{"compound": "NH2 adsorbed on Mo(110) in the presence of 1.7 preadsorbed ethylbenzene molecules per nm²", "system": "1.75 nm² cell, PhEt: ethylbenzene", "method": "optB88-vdW//rev-vdW-DF2", "remark": "the same calculation in rev-vdW-DF2 missed its lab check on clean surfaces; the search may have missed a lower arrangement of the layer; the clean surface's cell may differ in width", "ΔE_ads relative to the clean surface (positive = weaker adsorption) [eV]": 0.11}
{"compound": "Ru(CO)4 adsorbed on H-precovered Ru(0001) with 3.9 H atoms per nm²", "system": "surface cell area 1.02 nm²", "method": "optB88-vdW//rev-vdW-DF2", "remark": "the same calculation in rev-vdW-DF2 missed its lab check on clean surfaces; a ligand is bound by another atom than usual; an adsorbed state may be short-lived; it may split as it lands; the search may have missed a lower arrangement of the layer", "ΔE_ads relative to the clean surface (positive = weaker adsorption) [eV]": 0.06}